Computed values

Task: estimate the PET-OMat-S (machine-learned potential) result for Fe$_{5}$Co$_{4}$(1 0 0) (I4/mmm) (8.4 Å thick layer).
Answer: E$_{surf}$ 2.70 J m-2

Q: What does DFT (LDA) give for In$_{3}$PAs$_{2}$(1 0 0) (Imm2) (6.4 Å thick layer) (remark: doubtful: it includes the strain energy of another functional's geometry)?
A: The E$_{surf}$ is 0.72 J m-2.

Task: estimate the HISS result for the (0001) surface of TaRh3 (P63/mmc) (6.6 Å film) (remark: doubtful: it includes the strain energy of another functional's geometry).
Answer: E$_{surf}$ 2.69 J m-2

Task: estimate the r2SCAN+D4 result for the (110) surface of Cu2SiS3 (Cmc21) (16.3 Å film).
Answer: E$_{surf}$ 0.60 J m-2

Q: What does DFT (r2SCAN) give for Ta$_{3}$Ge$_{2}$(1 0 0) (P4/mbm) (3.4 Å thick layer)?
A: The E$_{surf}$ is 2.43 J m-2.

Q: What does DFT (PBEsol) give for LaRh$_{2}$CoGa$_{4}$(11$\bar{2}$0) (R$\bar{3}$m) (6.2 Å thick layer)?
A: The E$_{surf}$ is 1.48 J m-2.

Task: estimate the rMS-RPBEl result for V$_{4}$Mo$_{3}$(0001) (R$\bar{3}$m) (6.2 Å thick layer) (remark: doubtful: it includes the strain energy of another functional's geometry).
Answer: E$_{surf}$ 3.28 J m-2

Task: estimate the PET-OMat-S (machine-learned potential) result for Ti$_{5}$VIr$_{6}$(0 0 1) (Immm) (6.1 Å thick layer).
Answer: E$_{surf}$ 2.37 J m-2

Task: estimate the DFT (PBEsol) result for Cr$_{2}$RhN(11$\bar{2}$0) (R3m) (4.0 Å thick layer).
Answer: E$_{surf}$ 2.82 J m-2

Q: What does PET-MAD-S 1.6 (machine-learned potential) give for Hf$_{2}$TaAu(1 1 0) (P4/mmm) (4.7 Å thick layer)?
A: The E$_{surf}$ is 1.93 J m-2.

Task: estimate the PBEsol+D3(BJ) result for SrI$_{2}$(0 1 0) (Pbca) (22.7 Å thick layer) (remark: doubtful: it includes the strain energy of another functional's geometry).
Answer: E$_{surf}$ 0.38 J m-2

Task: estimate the DFT (PBEsol) result for Mn(0001) (P6$_{3}$/mmc) (5.9 Å thick layer).
Answer: E$_{surf}$ 3.20 J m-2

Task: estimate the DFT (PBEsol) result for BaInGe(11$\bar{2}$0) (P3m1) (4.6 Å thick layer).
Answer: E$_{surf}$ 0.70 J m-2

Q: What does r2SCAN+D3(BJ) give for the (010) surface of Zr2Ru3PdSi3 (Amm2) (16.3 Å film)?
A: The E$_{surf}$ is 2.80 J m-2.

Q: What does MACE-MPA-0 (machine-learned potential) give for Ti$_{3}$Te$_{4}$(1 1 0) (C2/m) (3.6 Å thick layer)?
A: The E$_{surf}$ is 0.54 J m-2.

Task: estimate the DFT (r2SCAN) result for W$_{2}$Mo$_{8}$Cr(1 0 0) (C2/m) (7.6 Å thick layer).
Answer: E$_{surf}$ 3.73 J m-2

Task: estimate the vdW-DF2 result for Co$_{3}$NiCu$_{2}$(11$\bar{2}$0) (P$\bar{6}$m2) (7.4 Å thick layer) (remark: doubtful: it includes the strain energy of another functional's geometry).
Answer: E$_{surf}$ 1.83 J m-2

Q: What does hybrid DFT (HSE06) give for Pt$_{3}$AuZn$_{4}$(1 1 0) (P4/mmm) (6.0 Å thick layer) (remark: doubtful: it includes the strain energy of another functional's geometry)?
A: The E$_{surf}$ is 1.47 J m-2.

Task: estimate the r2SCAN+SOC result for La$_{6}$RuSn$_{2}$(10$\bar{1}$0) (P$\bar{6}$2m) (21.8 Å thick layer) (remark: doubtful: it includes the strain energy of another functional's geometry).
Answer: E$_{surf}$ 0.88 J m-2

Q: What does HISS+SOC give for VRuRhZn(1 1 0) (F$\bar{4}$3m) (6.3 Å thick layer) (remark: doubtful: it includes the strain energy of another functional's geometry)?
A: The E$_{surf}$ is 2.89 J m-2.

Q: What does SevenNet-0 (machine-learned potential) give for ordered Cs$_{0.5}$Rb$_{0.5}$YSe$_{2}$(11$\bar{2}$0) (P$\bar{6}$m2) (10.4 Å thick layer)?
A: The E$_{surf}$ is 0.44 J m-2.

Task: estimate the MS0 result for Fe$_{7}$Co(1 0 0) (I4/mmm) (9.9 Å thick layer) (remark: doubtful: it includes the strain energy of another functional's geometry).
Answer: E$_{surf}$ 2.52 J m-2

Task: estimate the hybrid DFT (HSE06) result for the (110) surface of Sr2V2O7 (C2/m) (11.8 Å film).
Answer: E$_{surf}$ 0.49 J m-2

Task: estimate the HISS result for the (101) surface of Ca5PdAg4 (P4/mmm) (10.6 Å film) (remark: doubtful: it includes the strain energy of another functional's geometry).
Answer: E$_{surf}$ 0.72 J m-2